DFT results

Within r2SCAN on HSE06 geometries, a gallium–lanthanum defect pair (Ga_Al–La_Al) in corundum (alumina) (charge +2, spin 1, about C1 symmetry, nucleus: O with 2 Al at 1.89 to 1.94 Å, 1 Ga at 1.94 Å, 1 O at 2.17 Å and 1 La at 2.23 Å, 2.17 Å from the atom with the most spin) (remark: in a test radical the isotropic part was over 25% off the all-electron value) is found to have a ¹⁷O hyperfine coupling (Axx + Ayy + Azz)/3 of -33.8 MHz and a uniaxial hyperfine constant b of the oxygen-17 nucleus (A∥ = a + 2b) of -23.6 MHz.
A tin–copper defect pair (Sn_Hf–Cu_i) in m-hafnium oxide (charge 0, spin 1/2, about C1 symmetry, nucleus: O with 1 Cu at 2.03 Å and 3 Hf at 2.12 to 2.18 Å, 2.58 Å from the atom with the most spin) was studied in PBEsol on HSE06 geometries (remark: this charge is never the stable one), where its ¹⁷O hyperfine coupling (Axx + Ayy + Azz)/3 equals -88.9 MHz, its uniaxial hyperfine constant b of the oxygen-17 nucleus (A∥ = a + 2b) equals -11.9 MHz, its ¹⁷O quadrupole coupling constant equals -2.53 MHz and its site spin magnetisation (Voronoi-cell integration) equals 0.089 electrons.